First-principles data

At the LAK on r2SCAN geometries level, an In atom (bonded to 5 O and 1 H; to 6 O without the defect; 1.95 Å from the defect) at an O vacancy holding one H (charge -1; as H on metal; the missing O was bonded to 2 In and 1 Zn; nearest metals In at 2.0 Å, In at 2.1 Å, Zn at 2.7 Å, Zn at 3.5 Å and In at 3.6 Å) in a-InGaZnO4 at a low density of 5.53 g/cm³ (remark: such values missed their lab check, which had only other elements; a learned potential made the glass; it may ionize in a larger cell; metals trap two of the electrons, and in HSE06 such forms are almost never as stable as charge +1) shows a ¹¹⁵In NQCC (C_Q) of 247 MHz.